DFT results

Q: What does r2SCAN give for W_Pd in a-Pd78Cu6Si16 (unweighted average over sites) (remark: not checked against measurements; a learned potential made the glass; some hops differ from the host atom's; sites were chosen for an easy hop of the host's atom)?
A: The solute–vacancy binding energy for an adjacent Pd vacancy (positive = attraction) is -0.07 eV.

Task: estimate the RPBE on r2SCAN geometries result for Hg_Pd in a-Pd78Cu6Si16 (unweighted average over sites) (remark: not checked against measurements; a learned potential made the glass; sites were chosen for an easy hop of the host's atom).
Answer: solute–vacancy binding energy for an adjacent Pd vacancy (positive = attraction) 0.20 eV

Task: estimate the r2SCAN result for Au_Pd in a-Pd78Cu6Si16 (unweighted average over sites) (remark: not checked against measurements; a learned potential made the glass; sites were chosen for an easy hop of the host's atom).
Answer: solute–vacancy binding energy for an adjacent Pd vacancy (positive = attraction) 0.09 eV